First-principles data

compound & space group & system & functional & remark & formation energy [eV] \\
\hline
FrAgS & Cmcm & neutral Fr interstitial, 24-atom cell, from the pure elements & PET-MAD-S 1.6 (machine-learned potential) & doubtful: it relaxed to a cell whose proportions differ from the given one's by over 8% & 1.56 \\